Simulation summary

Task: estimate the r2SCAN result for Sn₄Si₃C [P3m1] ((0001) in-plane biaxial strain of +0.75%) (remark: without LO-TO splitting).
Answer: ω_max(Γ) 540 cm^-1

Task: estimate the r2SCAN result for ordered BeS₀.₂Te₀.₈ [Imm2] (remark: without LO-TO splitting).
Answer: ω_max(Γ) 544 cm^-1